First-principles data

compound; space group; system; method; electronic density of states near the Fermi level (within about 0.4 eV) [states/eV per atom]; spin polarization near the Fermi level [%]; total spin moment ms of the cell [μ_B]; highest spin moment of any atom [μ_B]
FeO₈RuSr₄; Cmmm, No. 65; neutral O vacancy (VO) (next to 1 Fe), supercell size: 28 atoms; OFR2; 0.250; -59.84; 13.9; 3.826